Q: What does HSE06 give for the BaLa$_{4}$(101) surface [I4/mmm] (11.0 Å slab)?
A: The electronic density of states near the Fermi level (within about 0.2 eV) is 1.370 states/eV per atom.

Q: What does PBEsol give for the Fe$_{2}$ScV(110) surface [P4/mmm] (6.2 Å slab) (remark: doubtful)?
A: The electronic density of states near the Fermi level (within about 0.2 eV) is 1.082 states/eV per atom, the spin polarization around the Fermi energy is -39.00 % and the maximum atom-resolved spin moment is 1.281 μ_B.

Task: estimate the PBEsol result for the Al$_{5}$Cu$_{4}$Rh(110) surface [P4/m] (18.6 Å slab).
Answer: electronic density of states near the Fermi level (within about 0.2 eV) 0.283 states/eV per atom

Task: estimate the r2SCAN result for Cu$_{2}$Sc$_{3}$ [P4/mmm].
Answer: electronic density of states near the Fermi level (within about 0.2 eV) 0.951 states/eV per atom

Task: estimate the rMS-RPBEl result for the MgTi$_{2}$Zr$_{3}$(110) surface [P4/mmm] (8.5 Å slab).
Answer: electronic density of states near the Fermi level (within about 0.2 eV) 1.439 states/eV per atom

Task: estimate the HSE06 result for Ge$_{2}$Ir$_{2}$Sr [I4/mmm].
Answer: electronic density of states near the Fermi level (within about 0.2 eV) 0.203 states/eV per atom

Task: estimate the vdW-DF-cx result for the Al$_{3}$AuIr$_{2}$Zr$_{3}$(10-10) surface [P-62m] (18.9 Å slab).
Answer: electronic density of states near the Fermi level (within about 0.2 eV) 0.499 states/eV per atom

Task: estimate the PBEsol result for the (100) surface of Pd2Au2Ag3 [C2/m] (8.8 Å film).
Answer: electronic density of states near the Fermi level (within about 0.2 eV) 0.309 states/eV per atom